Within VASP (PBEsol), a crystal of silicon grown at 850 °C with gallium impurities at a density of 10^18.4 cm⁻³ (remark: an upper limit) is found to have a log10 of the number of compensating elementary charges per cm³ of 12.
Within HSE (33% exact exchange) defect energies in mass action, GaAs doped to 10^18.45 cm⁻³ with zinc, grown at 600 °C in 10^−1 bar of hydrogen with the anion chemical potential a fraction 0.45 of the way from the anion-poor to the anion-rich limit, and subsequently annealed at 550 °C (remark: an upper limit) is found to have a log10 of the number of compensating elementary charges per cm³ of 12.
Within our DFT code (r2SCAN), GaSb doped to 10^19.51 cm⁻³ with zinc, grown at 400 °C in 10^−1 bar of hydrogen with the anion chemical potential a fraction 0.65 of the way from the anion-poor to the anion-rich limit, and subsequently annealed at 400 °C (remark: an upper limit) is found to have a log10 of the number of compensating elementary charges per cm³ of 12.
Within our DFT code (r2SCAN), (P, O)-codoped MoS2 (10^18.5 and 10^16.6 cm⁻³, respectively) grown at 1100 °C with anion share 0.55 under a hydrogen partial pressure of 10^−4 bar and post-annealed at 600 °C (remark: hydrogen from H2 or its compound with the anion, whichever gives it the lower chemical potential; an upper limit) is found to have a log10 of the number of compensating elementary charges per cm³ of 12.
BAs grown at 900 °C (anion share 0.5) with Be at a doping level of 10^17 cm⁻³ was studied in VASP (PBEsol with hybrid band edges) (remark: an upper limit), where its log10 of the number of compensating elementary charges per cm³ equals 12.
Within VASP (PBEsol with hybrid band edges), WSe2, doped with 10^20.7 cm⁻³ Nb, grown at 1100 °C with anion share 0.7 (remark: an upper limit) is found to have a log10 of the number of compensating elementary charges per cm³ of 12.
Within HSE06 defect energies with mass action, WS2, doped with 10^20.7 cm⁻³ Nb, grown at 1050 °C with anion share 0.87 (remark: an upper limit) is found to have a log10 of the number of compensating elementary charges per cm³ of 12.
10^17 cm⁻³ Al-doped 4H-SiC from growth at 1500 °C and anion share 1 was studied in VASP (PBEsol with hybrid band edges) (remark: an upper limit), where its log10 of the number of compensating elementary charges per cm³ equals 12.
GaAs grown at 675 °C (anion share 0.4) with Cd at a doping level of 10^17.5 cm⁻³ was studied in our DFT code (r2SCAN) (remark: an upper limit), where its log10 of the number of compensating elementary charges per cm³ equals 12.
ZnTe, doped with 10^19 cm⁻³ P, grown at 800 °C with anion share 0.35 was studied in our DFT code (r2SCAN) (remark: an upper limit), where its log10 of the number of compensating elementary charges per cm³ equals 12.
Within VASP (PBEsol with hybrid band edges), a crystal of silicon grown at 720 °C with boron impurities at a density of 10^18 cm⁻³ (remark: an upper limit) is found to have a log10 of the number of compensating elementary charges per cm³ of 12.
Within HSE (33% exact exchange) defect energies with mass action, (Li, Ag)-codoped CuGaSe2 (10^16 and 10^20.7 cm⁻³, respectively) annealed at 400 °C following growth at 710 °C with anion share 1, copper share 0.8 and a hydrogen partial pressure of 10^−2 bar is found to have a log10 of the number of compensating elementary charges per cm³ of 16.43 and a dopant chemical potential relative to saturation of -0.0860 eV.
AlSb, doped with 10^18.5 cm⁻³ Zn, grown at 520 °C with anion share 0.6 was studied in our DFT code (r2SCAN) (remark: an upper limit), where its log10 of the number of compensating elementary charges per cm³ equals 12.
MoS2 grown at 700 °C (anion share 0.7) with Nb at a doping level of 10^19 cm⁻³ was studied in VASP (PBEsol with hybrid band edges) (remark: an upper limit), where its log10 of the number of compensating elementary charges per cm³ equals 12.
Within HSE (25% exact exchange in Si, 33% in Ge) defect energies with mass action, Ge_(1−x)Si_x (x = 50%) doped with 10^19.8 cm⁻³ Ga and grown at 600 °C (remark: an upper limit) is found to have a log10 of the number of compensating elementary charges per cm³ of 12.
Within VASP (PBEsol), cadmium-doped CuGaS2 containing 40 mol% CuAlS2, with a dopant concentration of 10^17.2 cm⁻³, grown at 850 °C with anion and copper shares of 1 and 1 respectively is found to have a log10 of the number of compensating elementary charges per cm³ of 17.17 and a dopant chemical potential relative to saturation of -0.751 eV.
Within VASP (PBEsol with hybrid band edges), GaP doped to 10^16.4 cm⁻³ with beryllium, grown at 725 °C in 10^−1.5 bar of hydrogen with the anion chemical potential a fraction 0 of the way from the anion-poor to the anion-rich limit, and subsequently annealed at 375 °C (remark: an upper limit) is found to have a log10 of the number of compensating elementary charges per cm³ of 12.
Within HSE (25% exact exchange in Si, 33% in Ge) defect energies with mass action, a crystal of silicon grown at 850 °C with boron impurities at a density of 10^20.04 cm⁻³ (remark: an upper limit) is found to have a log10 of the number of compensating elementary charges per cm³ of 12.
WS2 grown at 900 °C with anion share 0.7, incorporating 5% MoS2 and 10^20.25 niobium atoms per cm³ was studied in HSE06 defect energies with mass action (remark: an upper limit), where its log10 of the number of compensating elementary charges per cm³ equals 12.
Within HSE (33% exact exchange) defect energies in mass action, GaSb doped to 10^18.3 cm⁻³ with beryllium, grown at 400 °C in 10^−1 bar of hydrogen with the anion chemical potential a fraction 0.6 of the way from the anion-poor to the anion-rich limit, and subsequently annealed at 400 °C (remark: an upper limit) is found to have a log10 of the number of compensating elementary charges per cm³ of 12.
AlSb grown at 900 °C with anion share 0.25, incorporating 45% AlAs and 10^17.4 beryllium atoms per cm³ was studied in HSE (33% exact exchange) defect energies in mass action (remark: an upper limit), where its log10 of the number of compensating elementary charges per cm³ equals 12.
Within VASP (PBEsol with hybrid band edges), SnO, doped with 10^16.3 cm⁻³ Na, grown at 400 °C with anion share 1 (remark: an upper limit) is found to have a log10 of the number of compensating elementary charges per cm³ of 12.
Within our DFT code (r2SCAN), SnSe with 30% SnS, doped with 10^18.3 cm⁻³ Na, grown at 300 °C with anion share 1 (remark: an upper limit) is found to have a log10 of the number of compensating elementary charges per cm³ of 12.
SnS grown at 300 °C (anion share 1) with Na at a doping level of 10^18.56 cm⁻³ was studied in VASP (PBEsol with hybrid band edges) (remark: an upper limit), where its log10 of the number of compensating elementary charges per cm³ equals 12.
Within VASP (PBEsol with hybrid band edges), Ge_(1−x)Si_x (x = 15%) doped with 10^19.8 cm⁻³ Ga and grown at 575 °C (remark: an upper limit) is found to have a log10 of the number of compensating elementary charges per cm³ of 12.
CuGaS2, doped with 10^19 cm⁻³ Be and 10^19.1 cm⁻³ Ge, grown at 600 °C with anion share 1 and copper share 0.9 was studied in VASP (PBEsol), where its log10 of the number of compensating elementary charges per cm³ equals 17.97 and its dopant chemical potential relative to saturation equals -0.213 eV.
Within VASP (PBEsol with hybrid band edges), CuGaO2 doped to 10^20.7 cm⁻³ with lithium and prepared at a growth temperature of 1100 °C, a copper share of 1 and an anion share of 0.75 is found to have a log10 of the number of compensating elementary charges per cm³ of 19.65.
SnSe grown at 340 °C (anion share 1) with Li at a doping level of 10^18.68 cm⁻³ was studied in our DFT code (r2SCAN) (remark: an upper limit), where its log10 of the number of compensating elementary charges per cm³ equals 12.
MgTe doped to 10^19.4 cm⁻³ with nitrogen and grown at 300 °C in 10^0 bar of hydrogen with the anion chemical potential a fraction 0.7 of the way from the anion-poor to the anion-rich limit was studied in our DFT code (r2SCAN) (remark: an upper limit), where its log10 of the number of compensating elementary charges per cm³ equals 12.
GaAs grown at 600 °C (anion share 0.5) with Mg at a doping level of 10^17.4 cm⁻³ was studied in VASP (PBEsol) (remark: an upper limit), where its log10 of the number of compensating elementary charges per cm³ equals 12.
GaAs, doped with 10^18.03 cm⁻³ Be, grown at 600 °C with anion share 0.5 was studied in our DFT code (r2SCAN) (remark: an upper limit), where its log10 of the number of compensating elementary charges per cm³ equals 12.
Within VASP (PBEsol with hybrid band edges), (Mg, Ag)-codoped CuAlO2 (10^15.7 and 10^16 cm⁻³, respectively) grown with copper share 0.9 and anion share 0.2 at 688 °C (remark: an upper limit) is found to have a log10 of the number of compensating elementary charges per cm³ of 12.